Relaxed structures from a DFT study of a free-standing (-111) film of 6 cation layers cut from monoclinic (P21/c) ZrO2; bare, doped with 1 Ta for Zr and 1 N for O per 44 Å² cell

They can include metastable forms, forms that only their symmetry keeps from distorting, and reference structures, such as a clean host or a free molecule. Many lattices were held, and may come from another functional. Learned potentials proposed many of the starting structures, and made any amorphous part.

A film (1 N, 47 O, 1 Ta and 23 Zr atoms), relaxed in r2SCAN+rVV10:
72
Lattice="6.7597 0 0 3.2553 6.5656 0 0 0 32.3" pbc="T T F"
O 8.55 4.443 6.98
O 5.561 3.58 7.417
O 0.287 0.226 7.522
O 3.391 2.417 7.908
Zr 3.557 4.541 7.868
O 4.019 0.031 8.122
Zr 5.401 1.627 8.139
Zr 2.072 0.916 8.418
Zr 7.176 4.53 8.405
O 7.368 2.367 8.934
O 5.172 5.49 9.128
O 2.363 4.655 9.476
O 5.15 1.91 10.112
O 2.36 1.186 10.498
O 6.92 4.316 10.718
Zr 7.127 2.121 11.047
O 0.173 0.067 11.192
Zr 5.396 5.69 11.279
Zr 8.874 5.064 11.472
O 4.079 4.145 11.595
Zr 3.862 2.117 11.746
O 7.366 6.481 12.057
O 1.889 3.023 12.256
O 5.81 2.255 12.622
O 5.178 6.12 13.309
O 9.117 5.314 13.687
O 3.634 1.89 13.889
Zr 7.129 6.236 14.207
O 6.928 4.199 14.359
Zr 2.127 3.303 14.48
Zr 5.616 2.631 14.643
O 7.575 1.735 14.751
Zr 3.87 6.261 14.89
O 4.113 4.047 15.233
O 5.385 0.616 15.419
O 5.826 6.385 15.795
O 1.924 3.689 16.484
O 5.868 2.896 16.865
O 3.637 6.038 17.051
Zr 3.879 3.823 17.388
O 3.678 1.785 17.542
Zr 5.635 0.882 17.652
Zr 2.367 0.211 17.796
O 7.576 5.879 17.908
Zr 7.38 3.844 18.072
O 0.863 1.623 18.405
O 5.39 4.765 18.592
O 2.571 3.994 18.969
O 5.44 1.23 19.674
O 2.614 0.462 20.013
O 7.146 3.596 20.215
Zr 7.404 1.382 20.544
Zr 5.639 5.001 20.803
O 3.689 5.932 20.777
O 4.342 3.433 21.045
Zr 2.357 4.351 20.998
Zr 4.108 1.373 21.252
O 7.594 5.743 21.608
N 2.145 2.311 21.845
O 6.073 1.598 22.205
O 5.42 5.33 22.837
O 2.555 4.547 23.209
O 3.848 1.101 23.423
Ta 2.388 2.55 23.728
Zr 7.354 5.515 23.882
Zr 5.851 1.864 24.143
O 7.321 3.415 24.198
O 1.202 1.091 24.338
Zr 4.215 5.491 24.41
O 4.138 3.23 24.655
O 9.003 6.501 24.853
O 5.962 5.528 25.32

A film (1 N, 47 O, 1 Ta and 23 Zr atoms), relaxed in r2SCAN+rVV10:
72
Lattice="6.7597 0 0 3.2553 6.5656 0 0 0 32.2" pbc="T T F"
O 8.543 4.444 6.989
O 5.557 3.575 7.424
O 0.283 0.217 7.527
O 3.387 2.401 7.885
Zr 3.553 4.531 7.871
Zr 5.399 1.62 8.143
O 4.023 0.023 8.16
Zr 2.069 0.91 8.422
Zr 7.172 4.521 8.416
O 7.364 2.358 8.936
O 5.166 5.482 9.133
O 2.367 4.624 9.485
O 5.144 1.923 10.114
O 2.356 1.186 10.501
O 6.917 4.312 10.722
Zr 7.124 2.119 11.051
O 0.167 0.063 11.179
Zr 5.393 5.689 11.28
Zr 8.872 5.063 11.475
O 4.079 4.146 11.616
Zr 3.858 2.116 11.748
O 7.361 6.48 12.055
O 1.886 3.022 12.259
O 5.809 2.239 12.627
O 5.171 6.141 13.308
O 9.112 5.321 13.687
O 3.63 1.893 13.891
Zr 7.124 6.242 14.209
O 6.921 4.201 14.342
Zr 2.122 3.308 14.478
Zr 5.611 2.637 14.644
O 7.574 1.743 14.77
Zr 3.865 6.268 14.89
O 4.108 4.055 15.228
O 5.381 0.622 15.419
O 5.824 6.372 15.798
O 1.917 3.721 16.479
O 5.864 2.911 16.864
O 3.632 6.054 17.055
Zr 3.873 3.836 17.384
O 3.668 1.796 17.509
Zr 5.629 0.898 17.656
Zr 2.36 0.229 17.794
O 7.575 5.895 17.924
Zr 7.376 3.86 18.066
O 0.859 1.643 18.41
O 5.38 4.777 18.591
O 2.575 3.983 18.971
O 5.412 1.295 19.665
O 2.629 0.464 19.998
O 7.136 3.651 20.208
Zr 7.406 1.417 20.551
O 3.672 5.96 20.741
Zr 5.622 5.032 20.783
Zr 2.347 4.357 20.997
O 4.346 3.484 21.105
Zr 4.079 1.422 21.243
O 7.567 5.75 21.687
N 2.142 2.34 21.792
O 6.056 1.619 22.196
O 5.41 5.518 22.824
O 2.557 4.669 23.207
O 3.865 1.097 23.425
Zr 2.371 2.601 23.792
Ta 7.353 5.576 23.813
O 7.186 3.601 24.023
Zr 5.803 1.924 24.12
Zr 4.189 5.56 24.374
O 1.022 1.15 24.489
O 4.262 3.361 24.673
O 8.849 6.459 24.82
O 6.087 5.682 25.211

A film (1 N, 47 O, 1 Ta and 23 Zr atoms), relaxed in r2SCAN+rVV10:
72
Lattice="6.7597 0 0 3.2553 6.5656 0 0 0 32.3" pbc="T T F"
O 8.554 4.418 6.999
O 5.567 3.548 7.434
O 0.293 0.19 7.539
O 3.397 2.373 7.893
Zr 3.564 4.502 7.883
Zr 5.41 1.592 8.153
O 7.289 6.561 8.174
Zr 2.079 0.883 8.434
Zr 7.182 4.493 8.426
O 7.374 2.332 8.946
O 5.175 5.455 9.143
O 2.378 4.592 9.496
O 5.154 1.901 10.123
O 2.365 1.162 10.512
O 6.926 4.288 10.732
Zr 7.134 2.094 11.06
O 0.175 0.038 11.183
Zr 5.402 5.664 11.291
Zr 8.88 5.04 11.484
O 4.09 4.123 11.632
Zr 3.869 2.092 11.758
O 7.37 6.457 12.064
O 1.896 2.998 12.268
O 5.82 2.211 12.637
O 5.179 6.127 13.316
O 9.121 5.303 13.695
O 3.64 1.873 13.901
Zr 7.134 6.222 14.217
O 6.93 4.181 14.344
Zr 2.133 3.289 14.483
Zr 5.621 2.617 14.653
O 7.585 1.726 14.784
Zr 3.873 6.25 14.899
O 4.118 4.037 15.233
O 5.391 0.603 15.429
O 5.834 6.348 15.807
O 1.926 3.711 16.482
O 5.873 2.897 16.872
O 3.641 6.038 17.063
Zr 3.883 3.823 17.388
O 3.677 1.781 17.509
Zr 5.637 0.884 17.67
Zr 2.369 0.219 17.8
O 7.584 5.883 17.938
Zr 7.388 3.845 18.069
O 0.866 1.63 18.411
O 5.392 4.764 18.599
O 2.584 3.964 18.971
O 5.42 1.286 19.68
O 2.636 0.464 20.002
O 7.148 3.628 20.212
Zr 7.425 1.408 20.555
O 3.677 5.949 20.714
Zr 5.626 5.019 20.766
Zr 2.356 4.347 20.999
O 4.36 3.468 21.091
Zr 4.1 1.402 21.268
O 7.536 5.736 21.674
N 2.168 2.324 21.805
O 6.079 1.608 22.212
O 5.317 5.455 22.836
O 2.598 4.662 23.174
O 3.926 1.121 23.514
Zr 2.409 2.601 23.801
Zr 7.386 5.541 23.861
Zr 5.891 1.863 24.149
O 7.236 3.489 24.2
O 1.091 1.024 24.336
Ta 4.217 5.519 24.356
O 4.241 3.458 24.679
O 9.048 6.396 24.9
O 5.829 5.604 25.301

A film (1 N, 47 O, 1 Ta and 23 Zr atoms), relaxed in r2SCAN+rVV10:
72
Lattice="6.7597 0 0 3.2553 6.5656 0 0 0 32.3" pbc="T T F"
O 8.537 4.462 7.011
O 5.55 3.594 7.447
O 0.276 0.238 7.549
O 3.379 2.424 7.916
Zr 3.546 4.552 7.895
O 4.013 0.044 8.174
Zr 5.392 1.64 8.167
Zr 2.061 0.93 8.445
Zr 7.165 4.543 8.438
O 7.358 2.379 8.96
O 5.159 5.503 9.155
O 2.357 4.652 9.506
O 5.139 1.935 10.138
O 2.349 1.204 10.525
O 6.91 4.332 10.744
Zr 7.118 2.137 11.073
O 0.161 0.082 11.21
Zr 5.387 5.707 11.302
Zr 8.866 5.079 11.499
O 4.071 4.162 11.627
Zr 3.851 2.136 11.771
O 7.357 6.498 12.08
O 1.879 3.04 12.284
O 5.802 2.268 12.647
O 5.167 6.143 13.33
O 9.109 5.331 13.712
O 3.624 1.913 13.913
Zr 7.119 6.258 14.229
O 6.92 4.22 14.384
Zr 2.118 3.324 14.51
Zr 5.606 2.653 14.664
O 7.567 1.759 14.78
Zr 3.862 6.284 14.912
O 4.104 4.069 15.261
O 5.377 0.639 15.433
O 5.816 6.41 15.813
O 1.924 3.718 16.521
O 5.858 2.919 16.877
O 3.629 6.058 17.072
Zr 3.876 3.845 17.412
O 3.661 1.817 17.564
Zr 5.63 0.905 17.668
Zr 2.357 0.236 17.816
O 7.569 5.904 17.916
Zr 7.361 3.871 18.087
O 0.868 1.656 18.413
O 5.386 4.779 18.59
O 2.564 4.056 19.043
O 5.43 1.312 19.652
O 2.589 0.445 20.031
O 7.167 3.64 20.214
Zr 7.392 1.397 20.565
Zr 5.632 5.025 20.81
O 3.62 5.911 20.756
O 4.287 3.498 21.014
Ta 2.334 4.335 21.011
Zr 4.093 1.424 21.232
O 7.67 5.716 21.504
N 2.15 2.427 21.71
O 6.065 1.696 22.149
O 5.451 5.413 22.791
O 2.626 4.641 23.06
O 3.902 1.12 23.333
Zr 2.423 2.609 23.782
Zr 7.355 5.559 23.885
Zr 5.867 1.902 24.124
O 7.275 3.502 24.191
O 1.106 1.089 24.265
Zr 4.211 5.55 24.383
O 4.244 3.315 24.679
O 8.976 6.499 24.858
O 5.967 5.671 25.289

A film (1 N, 47 O, 1 Ta and 23 Zr atoms), relaxed in r2SCAN+rVV10:
72
Lattice="6.7597 0 0 3.2553 6.5656 0 0 0 32.3" pbc="T T F"
O 8.537 4.411 7.002
O 5.551 3.543 7.435
O 0.276 0.188 7.542
O 3.381 2.373 7.906
Zr 3.546 4.499 7.886
Zr 5.393 1.588 8.156
O 7.27 6.559 8.163
Zr 2.063 0.88 8.436
Zr 7.164 4.491 8.428
O 7.358 2.33 8.95
O 5.16 5.453 9.146
O 2.358 4.6 9.497
O 5.139 1.891 10.128
O 2.35 1.157 10.515
O 6.91 4.286 10.735
Zr 7.118 2.091 11.064
O 0.161 0.036 11.194
Zr 5.388 5.661 11.295
Zr 8.866 5.036 11.488
O 4.072 4.119 11.625
Zr 3.853 2.09 11.761
O 7.357 6.454 12.07
O 1.88 2.996 12.272
O 5.802 2.217 12.641
O 5.167 6.112 13.322
O 9.107 5.296 13.701
O 3.625 1.869 13.905
Zr 7.12 6.218 14.221
O 6.916 4.179 14.363
Zr 2.118 3.283 14.493
Zr 5.606 2.612 14.659
O 7.566 1.719 14.773
Zr 3.858 6.246 14.904
O 4.105 4.032 15.244
O 5.375 0.599 15.438
O 5.815 6.362 15.809
O 1.912 3.68 16.493
O 5.864 2.88 16.883
O 3.627 6.032 17.064
Zr 3.874 3.818 17.399
O 3.663 1.775 17.525
Zr 5.615 0.87 17.676
Zr 2.359 0.204 17.802
O 7.57 5.869 17.908
Zr 7.377 3.836 18.083
O 0.835 1.602 18.446
O 5.392 4.764 18.598
O 2.568 3.986 18.966
O 5.35 1.246 19.705
O 2.7 0.482 20.015
O 7.148 3.604 20.235
Zr 7.41 1.391 20.573
O 3.73 5.922 20.719
Zr 5.669 5.018 20.81
O 4.372 3.365 21.023
Zr 2.361 4.348 21.004
Ta 4.077 1.414 21.254
O 7.609 5.822 21.533
N 2.226 2.28 21.73
O 6.009 1.606 22.131
O 5.425 5.304 22.814
O 2.572 4.592 23.154
O 3.903 1.093 23.281
Zr 2.406 2.561 23.8
Zr 7.343 5.508 23.883
Zr 5.842 1.858 24.132
O 7.246 3.443 24.187
O 1.085 1.028 24.252
Zr 4.195 5.504 24.402
O 4.23 3.234 24.706
O 8.931 6.489 24.882
O 5.956 5.63 25.298

A film (1 N, 47 O, 1 Ta and 23 Zr atoms), relaxed in r2SCAN+rVV10:
72
Lattice="6.7597 0 0 3.2553 6.5656 0 0 0 32.3" pbc="T T F"
O 8.574 4.439 7.001
O 5.588 3.57 7.437
O 0.313 0.214 7.54
O 3.417 2.399 7.903
Zr 3.583 4.526 7.885
O 4.051 0.019 8.168
Zr 5.431 1.615 8.157
Zr 2.099 0.906 8.437
Zr 7.201 4.518 8.428
O 7.394 2.355 8.951
O 5.195 5.479 9.145
O 2.395 4.625 9.497
O 5.175 1.915 10.128
O 2.386 1.181 10.516
O 6.946 4.31 10.734
Zr 7.153 2.114 11.065
O 0.196 0.06 11.197
Zr 5.424 5.685 11.293
Zr 8.901 5.059 11.488
O 4.108 4.142 11.623
Zr 3.889 2.114 11.763
O 7.392 6.477 12.071
O 1.915 3.018 12.272
O 5.838 2.243 12.641
O 5.201 6.128 13.321
O 9.144 5.312 13.702
O 3.66 1.893 13.906
Zr 7.154 6.238 14.221
O 6.951 4.199 14.369
Zr 2.152 3.303 14.495
Zr 5.642 2.631 14.662
O 7.601 1.736 14.769
Zr 3.896 6.264 14.902
O 4.138 4.05 15.259
O 5.409 0.616 15.43
O 5.853 6.384 15.807
O 1.94 3.687 16.499
O 5.907 2.882 16.882
O 3.665 6.067 17.067
Zr 3.894 3.826 17.409
O 3.7 1.794 17.566
Zr 5.66 0.887 17.676
Zr 2.386 0.215 17.811
O 7.593 5.894 17.933
Zr 7.397 3.858 18.089
O 0.904 1.632 18.5
O 5.41 4.769 18.589
O 2.582 4.037 18.97
O 5.51 1.294 19.676
O 2.601 0.462 19.995
O 7.129 3.547 20.216
Ta 7.45 1.396 20.569
O 3.702 6.036 20.745
Zr 5.651 5.011 20.822
Zr 2.338 4.337 21.021
O 4.332 3.465 21.063
Zr 4.113 1.394 21.224
O 7.595 5.748 21.52
N 2.092 2.267 21.715
O 6.161 1.608 22.099
O 5.419 5.394 22.81
O 2.596 4.593 23.142
O 3.951 1.125 23.316
Zr 2.425 2.565 23.802
Zr 7.356 5.534 23.879
Zr 5.884 1.871 24.114
O 7.253 3.466 24.143
O 1.12 1.07 24.348
Zr 4.212 5.506 24.413
O 4.255 3.272 24.703
O 8.973 6.488 24.861
O 5.985 5.626 25.299

A film (1 N, 47 O, 1 Ta and 23 Zr atoms), relaxed in r2SCAN+rVV10:
72
Lattice="6.7597 0 0 3.2553 6.5656 0 0 0 32.3" pbc="T T F"
O 8.575 4.447 7.011
O 5.587 3.583 7.447
O 0.313 0.229 7.55
O 3.416 2.42 7.933
Zr 3.582 4.543 7.897
O 4.044 0.034 8.153
Zr 5.428 1.63 8.167
Zr 2.098 0.919 8.446
Zr 7.201 4.535 8.437
O 7.394 2.37 8.963
O 5.195 5.493 9.157
O 2.388 4.661 9.505
O 5.175 1.911 10.139
O 2.388 1.186 10.528
O 6.946 4.324 10.745
Zr 7.153 2.125 11.076
O 0.199 0.072 11.229
Zr 5.423 5.696 11.306
Zr 8.901 5.064 11.504
O 4.104 4.149 11.613
Zr 3.888 2.126 11.773
O 7.392 6.486 12.099
O 1.914 3.026 12.281
O 5.835 2.269 12.644
O 5.2 6.098 13.342
O 9.158 5.296 13.722
O 3.663 1.919 13.919
Zr 7.148 6.237 14.239
O 6.953 4.208 14.408
Zr 2.15 3.304 14.53
Zr 5.638 2.634 14.67
O 7.591 1.74 14.768
Zr 3.891 6.267 14.919
O 5.407 0.615 15.429
O 4.155 4.048 15.355
O 5.842 6.45 15.813
O 1.982 3.733 16.511
O 5.883 2.865 16.843
O 3.626 5.988 17.059
Ta 3.935 3.823 17.443
O 3.717 1.878 17.588
Zr 5.656 0.876 17.664
Zr 2.356 0.161 17.831
O 7.593 5.898 17.922
Zr 7.367 3.842 18.075
O 0.871 1.614 18.382
N 5.349 4.696 18.544
O 2.647 3.985 18.92
O 5.473 1.245 19.673
O 2.627 0.494 20.021
O 7.219 3.593 20.208
Zr 7.419 1.386 20.542
O 3.691 5.929 20.691
Zr 5.659 4.993 20.765
Zr 2.392 4.384 21.008
O 4.345 3.433 21.098
Zr 4.148 1.378 21.242
O 7.615 5.754 21.549
O 2.161 2.315 21.785
O 6.132 1.599 22.171
O 5.408 5.431 22.789
O 2.601 4.58 23.135
O 3.912 1.14 23.347
Zr 2.445 2.59 23.863
Zr 7.352 5.539 23.858
Zr 5.877 1.878 24.144
O 7.259 3.475 24.144
O 1.129 1.095 24.388
Zr 4.223 5.532 24.397
O 4.229 3.283 24.754
O 8.974 6.487 24.847
O 5.987 5.625 25.289

A film (1 N, 47 O, 1 Ta and 23 Zr atoms), relaxed in r2SCAN+rVV10:
72
Lattice="6.7597 0 0 3.2553 6.5656 0 0 0 32.3" pbc="T T F"
O 8.537 4.447 7.012
O 5.549 3.584 7.449
O 0.276 0.228 7.551
O 3.379 2.418 7.931
Zr 3.545 4.544 7.895
O 4.008 0.033 8.159
Zr 5.389 1.63 8.169
Zr 2.061 0.918 8.448
Zr 7.163 4.534 8.438
O 7.357 2.369 8.964
O 5.158 5.493 9.161
O 2.354 4.658 9.504
O 5.139 1.91 10.14
O 2.351 1.187 10.529
O 6.909 4.323 10.744
Zr 7.117 2.126 11.076
O 0.167 0.072 11.233
Zr 5.387 5.695 11.31
Zr 8.866 5.065 11.499
O 4.07 4.151 11.621
Zr 3.85 2.124 11.775
O 7.358 6.484 12.092
O 1.88 3.029 12.276
O 5.797 2.269 12.643
O 5.182 6.113 13.355
O 9.107 5.312 13.709
O 3.624 1.889 13.915
Zr 7.128 6.235 14.232
O 6.912 4.211 14.401
Zr 2.117 3.302 14.518
Zr 5.604 2.634 14.667
O 7.563 1.732 14.75
Zr 3.852 6.26 14.909
O 4.119 4.051 15.256
O 5.378 0.607 15.423
O 5.823 6.443 15.876
O 1.908 3.719 16.485
O 5.855 2.834 16.878
O 3.662 6.052 17.043
Zr 3.877 3.799 17.43
Zr 5.632 0.866 17.649
O 3.632 1.73 17.606
Ta 2.352 0.123 17.814
O 7.547 5.901 17.853
Zr 7.348 3.844 18.083
O 0.934 1.54 18.358
N 5.407 4.84 18.545
O 2.543 4.025 18.963
O 5.49 1.233 19.649
O 2.646 0.5 19.961
O 7.16 3.544 20.214
Zr 7.429 1.366 20.531
O 3.694 5.924 20.728
Zr 5.652 4.989 20.753
O 4.336 3.418 21.044
Zr 2.373 4.367 21.003
Zr 4.155 1.371 21.224
O 7.606 5.741 21.524
O 2.165 2.293 21.773
O 6.125 1.591 22.155
O 5.414 5.398 22.792
O 2.595 4.557 23.142
O 3.91 1.119 23.328
Zr 2.445 2.567 23.857
Zr 7.346 5.517 23.859
Zr 5.874 1.857 24.131
O 7.259 3.451 24.15
O 1.127 1.067 24.364
Zr 4.219 5.51 24.391
O 4.23 3.256 24.747
O 8.969 6.471 24.842
O 5.983 5.605 25.288

A film (1 N, 47 O, 1 Ta and 23 Zr atoms), relaxed in r2SCAN+rVV10:
72
Lattice="6.7597 0 0 3.2553 6.5656 0 0 0 32.3" pbc="T T F"
O 8.506 4.42 7.015
O 5.518 3.558 7.448
O 0.243 0.206 7.551
O 3.349 2.398 7.946
Zr 3.512 4.519 7.902
O 3.974 0.01 8.145
Zr 5.361 1.605 8.166
Zr 2.03 0.893 8.448
Zr 7.129 4.511 8.439
O 7.327 2.346 8.964
O 5.129 5.469 9.159
O 2.316 4.644 9.509
O 5.112 1.881 10.14
O 2.316 1.165 10.53
O 6.876 4.293 10.75
Zr 7.088 2.101 11.073
O 0.135 0.048 11.236
Zr 5.355 5.67 11.32
Zr 8.835 5.046 11.504
O 4.034 4.121 11.619
Zr 3.82 2.095 11.769
O 7.329 6.461 12.08
O 1.849 3.007 12.285
O 5.767 2.239 12.646
O 5.15 6.063 13.348
O 9.066 5.299 13.737
O 3.595 1.859 13.908
Zr 7.076 6.206 14.229
O 6.892 4.165 14.405
Zr 2.088 3.27 14.501
Zr 5.579 2.604 14.657
O 7.534 1.701 14.751
Zr 3.814 6.234 14.964
O 4.093 4.01 15.261
O 5.317 0.616 15.496
O 5.802 6.341 15.823
O 1.893 3.658 16.502
O 5.865 2.794 16.906
N 3.54 6.079 17.131
Zr 3.864 3.826 17.403
O 3.686 1.75 17.505
Ta 5.653 0.828 17.623
Zr 2.321 0.215 17.793
O 7.619 5.915 17.921
Zr 7.374 3.831 18.075
O 0.827 1.659 18.414
O 5.427 4.748 18.575
O 2.548 3.914 18.985
O 5.435 1.193 19.578
O 2.586 0.474 20.017
O 7.125 3.581 20.241
Zr 7.389 1.377 20.519
O 3.663 5.914 20.691
Zr 5.626 4.997 20.794
Zr 2.341 4.371 20.993
O 4.317 3.417 21.056
Zr 4.114 1.372 21.202
O 7.582 5.753 21.546
O 2.131 2.306 21.768
O 6.081 1.583 22.129
O 5.382 5.389 22.795
O 2.569 4.566 23.144
O 3.875 1.125 23.316
Zr 2.414 2.574 23.845
Zr 7.325 5.526 23.857
Zr 5.838 1.866 24.11
O 7.224 3.458 24.137
O 1.091 1.071 24.339
Zr 4.186 5.518 24.397
O 4.203 3.259 24.74
O 8.936 6.485 24.842
O 5.951 5.619 25.285
